| formula | space group | system | functional | remark | anisotropic component (A∥ − A_iso)/2 of the ⁹¹Zr hyperfine tensor [MHz] |
|---|---|---|---|---|---|
| HfO₄Zr | Pc | Ga-C pair (Ga_Hf–C_O), polar orthorhombic phase, Hf and Zr in alternate (001) planes, charge 0, spin 1/2, on the O site with 2 Hf and 1 Zr at a mean 2.11 Å, about C1 symmetry, nucleus: Zr with 7 O at 2.03 to 2.83 Å and 1 C at 2.31 Å, 2.31 Å from the atom with the most spin | DD-PBE0 on HSE06 geometries | this charge is never the stable one; the isotropic part lacks core polarization | -0.62 |
| monoclinic O₂Zr | P2₁/c | N-C pair (N_O–C_O), charge +2, spin 1/2, on the O site with 3 Zr at a mean 2.09 Å and the O site with 3 Zr at a mean 2.09 Å, about C1 symmetry, nucleus: Zr with 5 O at 2.06 to 2.18 Å, 1 N at 2.28 Å and 1 C at 2.29 Å, 2.29 Å from the atom with the most spin | PBEsol on HSE06 geometries | hardly checked against measurements for such a metal; the orbital term is left out, and may be large; the isotropic part lacks core polarization | -15.6 |
| tetragonal O₄SiZr | I4₁/amd | H-La pair (Hᵢ–La_Zr), charge -1, spin 1/2, about C1 symmetry, nucleus: Zr with 8 O at 2.15 to 2.36 Å, with the most spin | DD-PBE0 on HSE06 geometries | hardly checked against measurements for such a metal; this charge is never the stable one; the orbital term is left out, and may be large; the isotropic part lacks core polarization | 26.4 |
| HfO2 | Pca21 | Ta on Hf's site next to Zr on Hf's site, charge 0, spin 1/2, about C1 symmetry, nucleus: Zr with 7 O at 2.04 to 2.28 Å, part of the defect, 3.77 Å from the atom with the most spin | PBEsol on HSE06 geometries | hardly checked against measurements for such a metal; the electron may be partly the host's own; the isotropic part lacks core polarization | 1.87 |
| alpha-quartz O₂Si | P3₂21 | Zr-B pair (Zr_Si–B_Si), charge 0, spin 1/2, about C1 symmetry, nucleus: Zr with 5 O at 1.91 to 2.84 Å, part of the defect, 2.06 Å from the atom with the most spin | PBEsol on HSE06 geometries | the isotropic part lacks core polarization | -5.22 |